Simulation summary

When an In atom (bonded to 6 O; 3.41 Å from the defect) at an O vacancy (charge 0; the missing O was bonded to 1 In, 1 Ga and 2 Zn; nearest metals Zn at 1.7 Å, Zn at 1.7 Å, Ga at 1.7 Å, In at 2.4 Å and In at 3.4 Å) in amorphous InGaZnO4 (cooled at 270 K/ps) is calculated with r2SCAN meta-GGA (remark: such values missed their lab check, which had only other elements; a learned potential made the glass; includes a lasting rearrangement of the glass), the ¹¹⁵In C_Q is -197 MHz and the η (EFG) is 0.62.